Calculated properties

- BiNbO4 (P-1), In substituting for Bi (7-fold site), 1 in 4: PBEsol substitution energy -0.36 eV
- Mg₃ZnAl (C2/m, #12), (110)-oriented surface, 12.5-Å-thick slab: PBEsol surface energy 0.77 J/m²
- IrIn₂O₆ (Pnnm, #58): PBEsol bulk modulus 103 GPa
- Ca₄Al₃Si (Pmm2, #25), Ga replacing Si, 1/4 substitution: r2SCAN substitution energy 0.17 eV
- CuI₃ (P1̄, #2), neutral O interstitial, Cu-rich case, periodic cell with 32 atoms: SCAN+rVV10 (remark: doubtful: it includes the strain energy of another functional's geometry) formation energy -0.06 eV
- ZrVS4 (Pc), (010) surface, 18.1 Å film: BLYP magnetic moment 0.17 μB per atom
- Ti₂Ni₃Cu (P3̄m1, #164), (112̄0)-oriented surface, 8.3-Å-thick slab: r2SCAN work function 4.26 eV
- infinite-layer SrCuO2 (P4/mmm): r2SCAN density of states within about 0.4 eV of the Fermi level 0.182 states/eV per atom